DFT results

At the rev-vdW-DF2 level, the transition state for H diffusion into Rh(111) (H coverage 1.8 atoms/nm², between the most stable subsurface sites at depths of up to 2.15 Å and 2.15–4.3 Å) shows a lower of the two H vibrational frequencies perpendicular to the path (host atoms fixed) of 1641 1/cm and a higher of the two H vibrational frequencies perpendicular to the path (host atoms fixed) of 1643 1/cm.